DFT results

## bare (110) face of GaAs, surface As atom (bonded to 3 Ga, and to Ti of the adsorbate; 0.2 Å below the adsorbate-free surface's top heavy atom) beside the adsorbed product of the step Ti(NMe2)4 → Ti(NMe2)3* + NMe2*, surface coverage 0.74 nm⁻²
r²SCAN ΔSCF on r²SCAN+rVV10 geometries results
remark: its lab check passed, but had no case like this; the product may have lower forms
As 3d5/2 CLS relative to the substrate component: 0.02 eV
As 3d5/2 initial-state shift vs. the substrate line: -0.09 eV
As 3d5/2 final-state shift vs. the substrate line: 0.11 eV